Calculations on interstitial O in GeO₈Ti₃ (No. 21) with r2SCAN with HSE06 band edges yield a no. of unpaired electrons for defect charge +3 of 1, a no. of unpaired electrons for defect charge +2 of 0.00, a no. of unpaired electrons for defect charge 0 of 0.00 and a no. of unpaired electrons for defect charge -2 of 0.00.
Calculations on a substitutional Sn impurity at the Bi site in BiCa₂F (No. 14) with r2SCAN+rVV10 with HSE06 band edges (remark: further charges may be stable) yield a no. of unpaired electrons for defect charge 0 of 1 and a no. of unpaired electrons for defect charge -1 of 0.00.
With r2SCAN with HSE06 band edges, we obtain for a S monovacancy in Be₂S₃Zn (No. 43) (16b site (0.02, 0.42, 0.62)) a no. of unpaired electrons for defect charge +2 of 0.00, a no. of unpaired electrons for defect charge 0 of 0.00, a no. of unpaired electrons for defect charge -1 of 1 and a no. of unpaired electrons for defect charge -2 of 0.00.
With r2SCAN with HSE06 band edges, we obtain for a S monovacancy in CaS₄Y₂ (No. 62) (4c position, (x, y, z) = (0.03, 0.25, 0.88)) (remark: further charges may be stable) a no. of unpaired electrons for defect charge +2 of 0.00 and a no. of unpaired electrons for defect charge +1 of 1.